Simulation summary

## CaPdMnGe2 (I-4m2), (100) surface, 4.1 Å film
GGA-PBEsol results
surface energy: 1.28 J/m2

## ordered Al0.5Ga1.5S2Se (Cm, #8)
r²SCAN results
elastic Debye temperature: 285.6 K